Simulation summary

With transition-state theory on HSE06-D3(BJ)//r2SCAN+rVV10, we obtain for the reaction [C4H9S]* + InMe3 → Me* + [C4H9S]InMe2 (InMe3 = trimethylindium) at a full inhibitor layer of butanethiol (bound by BuSH + OH* → C4H9S* + H2O; 3.3 per nm²) on a-HfO2 with a surface OH coverage of 6.7 per nm² (1.19 nm² supercell, gas pressure 10 Pa) (remark: not checked against measurements; from a constrained structure, not a true saddle; one patch of a glass that a learned potential made; the products lie above the transition state; with estimated vibrations) a log10 of the rate constant of the reaction from the adsorbed state in s⁻¹ (250 °C) of 4.6.